Simulation summary

compound; functional; remark; Φ_Bn [eV]; Φ_Bp [eV]; experiment
I4/mmm In(110) on F-43m GaAs(110); r2SCAN+rVV10 with HSE06 band edges; this method failed a lab check: a barrier's change between two metals on one substrate; 0.877; 0.429; In on GaAs: Schottky barrier for electrons 0.82 eV (300 K), Schottky barrier for holes 0.55 eV (single crystal, (110) face, in situ cleaved, p-type, UPS)
TaGe2(10-10) (P6_222)/CaO(100) (Fm-3m); r2SCAN+rVV10 with HSE06 band edges; this method failed a lab check: a barrier's change between two metals on one substrate; 1.66; 3.65; -
Fm-3m VH2(111) on Fd-3m Si(111); r2SCAN+rVV10 with HSE06 band edges; this method failed a lab check: a barrier's change between two metals on one substrate; 0.829; 0.286; -
LaZn(100) (Pm-3m)/SrSnO3(101) (Pnma), coincidence cell 2; r2SCAN+rVV10 with HSE06 band edges; this method failed a lab check: a barrier's change between two metals on one substrate; 0.0419; 3.53; -
Hf3Ge2 on Si(111); r2SCAN with HSE06 band edges; -; 0.168; 0.951; -
P63/mmc Ti2AlN(0001) on Fm-3m MgO(100), fit 2; r2SCAN+rVV10 with HSE06 band edges; this method failed a lab check: a barrier's change between two metals on one substrate; 2.64; 4.05; -
MoTe2 monolayer on a HfTe2 electrode; r2SCAN+rVV10 with HSE06 band edges; this method failed a lab check: a barrier's change between two contacts, against spectra; 1.07; 0.304; -
Ba on GaP(001); r2SCAN with HSE06 band edges; "this method failed a lab check: a barrier's change between two contacts on one III–V crystal; this method failed a lab check: a barrier's change between two nitrides or other such compounds on Si or Ge"; 1.23; 1.01; -
CoAl(110) (Pm-3m)/GaF3(10-14) (R-3c); r2SCAN+rVV10 with HSE06 band edges; this method failed a lab check: a barrier's change between two metals on one substrate; 1.80; 5.96; -
Fd-3m YNi2(100) on P63mc AlN(10-10); r2SCAN+rVV10 with HSE06 band edges; this method failed a lab check: a barrier's change between two metals on one substrate; 2.40; 3.25; -
Os on Ga2AsSb(110); r2SCAN with HSE06 band edges; "this method failed a lab check: a barrier's change between two contacts on one III–V crystal; this method failed a lab check: a barrier's change between two nitrides or other such compounds on Si or Ge"; 0.150; 0.262; -
P63/mmc PtSb(10-11) on C2/c Y2SiO5(10-1); r2SCAN+rVV10 with HSE06 band edges; this method failed a lab check: a barrier's change between two metals on one substrate; 3.12; 3.44; -